According to HSE06 ΔSCF on r²SCAN geometries, the nearest metal to an H on metal at an O vacancy holding one H (charge +1) in amorphous In-Ga oxide (In:Ga = 3:1) (remark: not checked against measurements; a learned potential made the glass; some sites include a lasting rearrangement of the glass) has a 1σ spread of the In 3d core-level binding-energy shift over 5 sites where that atom is In of 0.11 eV.
At the RPBE ΔSCF on r²SCAN+rVV10 geometries level, an O atom (bonded to S) of intact adsorbed MeSO3H on Mo(110), with half a layer of O in threefold hollows (2×1) (coverage 0.89 per nm²) (remark: not checked against measurements; at best metastable, as a reacted form is lower) shows a core-level O 1s binding-energy shift (relative to O bonded to S in gaseous MeSO3H, after adding the adsorbate-free surface's work function) of -1.16 eV.
According to PBEsol + Landauer transport, the Al-terminated θ-CuAl2(110) / 4 atomic planes of hcp Ti(0001) / Al-terminated θ-CuAl2(110) junction (listed from the bottom up, matched at 1:3:1 surface cells, strained by up to 3.7%, close-packed rows parallel) (remark: the same calculation in r2SCAN missed its lab check on sharp joins of pure metals; an idealized interface; its magnetic state is unsure) has an AR of 4.04 fΩ m², a mean electron reflectivity of 78.9 % and a G/A (Landauer) of 0.1954 ×10¹⁵ S/m².
At the ωB97M-V//ωB97X-D3(BJ) level, the gas-phase ion-pair formation e⁻ + Si(OMe)2(OiPr) → Si(OMe)2⁺ + OiPr⁻ + e⁻ (remark: not checked against measurements) shows a thermodynamic threshold energy at 0 K of 9.57 eV.
According to rev-vdW-DF2 on r²SCAN+rVV10 geometries, the reaction Si-N + H2S → Si-SH + H-N of one molecule with one Si-N bond in amorphous silicon nitride with 20 at.% incorporated H (SiN:H, simulated as Si₄₄N₆₂H₂₆) (arithmetic mean across 3 typical bonds) (remark: barely checked against measurements; the glass is a bond-switching model; probably about 0.2 eV too low, to judge by coupled cluster on molecules; many such bonds gave no path; at some sites the attacked bond doesn't fully break; at some sites a higher saddle may lie on the way) has an activation energy relative to the molecule's lowest-energy state next to the bond of 1.97 eV.
According to PBEsol, S hopping between interstitial positions in alpha-quartz silicon dioxide (path: the lowest for long-range travel along one line, charge -2) (remark: a rival form or path lies close; not checked against measurements) has a lowest principal value of the elastic dipole difference, saddle point minus orientation-averaged ground state (positive = expansive) of -4.2 eV, a middle principal value of the elastic dipole difference between the transition state and the orientational average of the ground state, positive for expansion of 0.8 eV and a largest principal value of the saddle-point elastic dipole tensor relative to the orientationally averaged ground-state dipole tensor (positive for lattice expansion) of 2.2 eV.
At the LAK on r²SCAN geometries level, an In atom (neighbours O at 2.12, 2.16, 2.19, 2.19, 2.32 and 2.37 Å; nearest metal Zn at 2.97 Å; 5.64 Å from the defect) at an O vacancy (charge +1; the missing O was bonded to 1 In, 1 Ga and 2 Zn; nearest metals Ga at 1.9 Å, Zn at 2.0 Å, Zn at 2.4 Å, In at 2.6 Å and In at 3.4 Å) in amorphous In-Ga-Zn oxide (In:Ga:Zn = 3:1:2) (remark: a learned potential made the glass; this form is never the stable one in HSE06) shows a s-projected atomic spin population (PAW sphere) of 0.002 electrons, a p spin population ρp inside the atom's PAW sphere of 0.001 electrons and a d spin density integrated over the atom's PAW sphere of 0.001 electrons.
At the r²SCAN-D4//ωB97X-D3(BJ) level, the dissociation of gaseous Mo(CO)₅(OH₂) into Mo(CO)₄(OH₂) and CO (remark: not checked against measurements) shows an energy required to break the bond at T = 0 K of 1.59 eV.
According to r²SCAN, an O atom (bonded to 1 In and 3 Zn; to 2 In and 2 Zn without the defect; 3.64 Å from the defect) at interstitial H (charge -1; as a hydroxyl; nearest metals Zn at 2.4 Å, Zn at 2.5 Å, Zn at 2.6 Å, Ga at 2.6 Å and Zn at 3.0 Å) in amorphous indium gallium zinc oxide with an atomic ratio of In:Ga:Zn = 1:3:6 (remark: such values missed their lab check; a learned potential made the glass; metals trap two of the electrons, and in HSE06 such forms are almost never as stable as charge +1; includes a lasting rearrangement of the glass) has a C_Q(¹⁷O) of 2.51 MHz and an EFG asymmetry parameter η of 0.64.
At the HSE06 on r²SCAN+rVV10 geometries level, the (101̄0) 180° domain wall in wurtzite CuBr (zigzag IDB*, -3% biaxial strain in the c-plane) (remark: not checked against measurements; a lower form on the path isn't counted) shows an EDW of 156.8 mJ/m².
According to LC-ωPBE-D3(BJ)/SMD//B3LYP-D4, the aqueous cleavage of the Si-Si bond of Si(OH)-Si across the dimer of a nine-atom cage cut from Si(100) and capped with H (a cluster model of silicon) by water (3 further explicit waters, in pure water, direct path with no adduct) (remark: this method missed its lab check; a lower path may exist) has an effective activation Gibbs energy at 25 °C (maximum rise above the lowest preceding minimum, reactants included) of 85.6 kJ/mol and a log10 of the pseudo-first-order Eyring rate constant per bond in s⁻¹ at 25 °C in pure water of -2.2.
At the PBE0-D3(BJ)//ωB97X-D3(BJ) level, gaseous ZrO2 (name: zirconium dioxide) shows an adiabatic IP of 8.93 eV.